First-principles data

crystal  symmetry  case  functional  remark  result
KCoO2  I-4, tetragonal  -  PBE  -  lattice constant a 5.764 angstrom; lattice constant c 7.278 angstrom
LaAl2Pb2  P-3m1, trigonal  (10-11) surface, 3.6 Å thick layer  PBE  -  surface energy per unit area 0.57 J m⁻²
4H-SnS2  P6_3mc, hexagonal  As_S center (site 1 of 2), 25% As-doped  PBE+D3(BJ)  -  lattice constant a 3.613 angstrom; lattice constant c 12.13 angstrom; mean distance between the dopant and its 3 nearest neighbours 2.804 angstrom; relative change in volume per atom 1.595 %
In3P2Sb  I-4m2, tetragonal  (100) surface, 4.3 Å thick layer  PBE  -  ionization energy 4.58 eV
In3Al2As2Sb3  Imm2  (100) surface, 6.7 Å film  PBE  -  surface energy per unit area 0.48 J m⁻²
TiBiAl2O6  R3, rhombohedral  -  PBE  -  V/N 10.6 A^3/atom
Nb2CN  Imm2, orthorhombic  (100) surface, 7.5 Å thick layer  r²SCAN  doubtful: it includes the strain energy of another functional's geometry  surface energy per unit area 2.86 J m⁻²
TiNbRu2  Fm-3m  Fe substituting for Ru, 1 in 16  LDA  doubtful: it includes the strain energy of another functional's geometry  ΔE_sub 0.14 eV
Si2CGe  P3m1  (11-20) surface, 5.1 Å film  PBEsol  -  electron work function 4.99 eV
MgCd5  P-62m, hexagonal  -  r²SCAN  -  V/N 21.4 A^3/atom
TaWAs4  Cm, monoclinic  neutral v_As center (next to 3 As, 2 Ta and 3 W), 36-atom supercell  PBE  -  N(E) within ~0.4 eV of E_F 0.367 states/eV per atom
alpha-LiGaO2  R-3m  (11-20) surface, 8.7 Å film  PBEsol  -  CBM depth below vacuum 3.16 eV